DFT results

Calculations on the reaction SiHCl3(g) + H* → SiHCl2* + HCl(g) (exchange with a surface group; the two bonds swap partners) at a surface Si atom on Si(001)-2x1:H (A = 2.36 nm² per surface cell) with HSE06-D3(BJ)//r2SCAN+rVV10 (remark: not checked against measurements) yield a binding energy before reaction (negative if bound) of -0.46 eV, a reaction energy from separated reactants to separated products of 0.33 eV, an energy change from separated reactants to products still adsorbed on the surface of 0.15 eV and an energy required to desorb the gaseous product of 0.18 eV.
With PBEsol ΔSCF on HSE06 geometries, we obtain for a Hf atom (bonded to 6 O at 1.95 to 2.27 Å; 2.3 Å from the defect's centre; 1.4 Å into the monoclinic HfO2 from the interface) at an O vacancy (charge +2; 1.5 Å into the monoclinic HfO2 from the interface) in a stack of monoclinic HfO2(001) on amorphous SiO2 (remark: atoms' shifts narrowly missed their lab check; one small model of the interface; the frozen core made Hf's shifts 21% too large in test molecules) a Hf 4f core-level shift relative to the mean binding energy inside the defect-free monoclinic HfO2 of 1.49 eV, a Hf 4f core-level shift in the initial-state approximation, referenced to the average over interior sites of defect-free m-HfO2 of 1.46 eV and a final-state component of the Hf 4f CLS vs. the mean line in the interior of pristine m-HfO2 of 0.03 eV.
With B3LYP-D4/C-PCM, we obtain for the second transition state in the aqueous cleavage of the Si-O bond of SiF3-OH by H3PO4 (3 further explicit waters, etchant at 1 mol/L, associative path; at this point: Si-O forms) a length of the Si–O bond to the leaving group of 1.695 Å, a modulus of the imaginary frequency ω_i of 50 1/cm, a bond-forming Si–O distance of 2.847 Å and a ∠(incoming group···central atom–leaving group) of 77 degrees.
With rev-vdW-DF2, we obtain for the surface reaction Al(acac)(CH3)(ads) → Al(CH3)(ads) + acac(ads) on IrAl(110) with Al/Ir termination (acac: acetylacetonate) (remark: this method missed its lab check; the saddle has no imaginary mode on a rigid slab; the surface itself rearranges; DFT didn't follow the whole path) an activation energy from the adsorbed reactant of 1.33 eV.